transition-state theory on ωB97M-V//r2SCAN+rVV10 run on a-SiO2 with a surface OH coverage of 4.1 per nm², reaction [C2H3O2]* + Ru(dmbd)(CO)3 → [C2H3O2]Ru(dmbd)(CO)2* + CO (Ru(dmbd)(CO)3 = tricarbonyl(2,3-dimethylbutadiene)ruthenium) at a full inhibitor layer of acetic acid (bound by AcOH + OH* → C2H3O2* + H2O; 3.4 per nm²), less one molecule per cell,, 1.45 nm² cell, gas at 10 Pa (remark: not checked against measurements; one patch of a glass that a learned potential made; the slab has a lower form; with estimated vibrations) finished: k_B T² d ln k_des/dT for the gaseous product at 250 °C = 0.17 eV, lg(k_des/s⁻¹) for gaseous product desorption, T = 250 °C = 11.2